DFT results

DD-RSH-CAM predicts that a Mo dopant on a C site (Mo_{C}) in 4H-carborundum in P6₃mc (at the 2b Wyckoff position with 4 Si nearest neighbours, average distance 1.88 Å) has a zero phonon line (hole capture at charge 0) of 1.84 eV, a relaxation energy (hole capture at charge 0) of 0.31 eV, a mean phonon energy (hole capture at charge 0) of 73 meV, a lower bound on the Huang Rhys factor (hole capture at charge 0) of 4.2, a classical barrier to nonradiative capture (hole capture at charge 0) of 1.91 eV and an emission peak if radiative (hole capture at charge 0) of 1.53 eV. ωB97M-V/SMD//B3LYP-D4 predicts that the first intermediate species in the mechanism by which OH⁻ splits the Ge–Si linkage of Ge(SiH₃)(OH)₂–SiH₃ (a molecular cluster model of SiGe) in water (3 further explicit waters, etchant at 1 mol/L, associative path; at this point: adduct) has a Ge-Si Wiberg bond order (bond to the leaving group) of 0.93, an intrinsic atomic orbital charge on the central Ge of 0.87 e and an intrinsic atomic orbital charge on the leaving Si of 0.39 e. r²SCAN+rVV10 predicts that (2,4-dimethylpentadienyl)(ethylcyclopentadienyl)ruthenium adsorbed on a full inhibitor layer of pyridine (bound by pyridine → C5H4N* + ½ H2; 4.5 per nm²) on bare TiN(100) surface (1.78 nm² supercell) (remark: not checked against measurements) has a molecular adsorption energy (negative if bound) of -0.64 eV. r²SCAN-D4//ωB97X-D3(BJ) predicts that WO₂Cl → WO₂ + Cl (gas phase) (remark: not checked against measurements) has a bond dissociation energy at 0 K of 4.97 eV.